FeNiZn₄Ag₂ (space group P4/mmm, tetragonal) was studied in SOGGA (remark: doubtful: it includes the strain energy of another functional's geometry), where its enthalpy of formation equals 0.00 eV per atom.

Within WC, wolframite-type MgMoO4 (space group P2/c) (remark: doubtful: it includes the strain energy of another functional's geometry) is found to have an enthalpy of formation of -2.34 eV per atom. When MgMoO4 (C2/m) is measured, the formation enthalpy is -329.9 kcal/mol (298 K).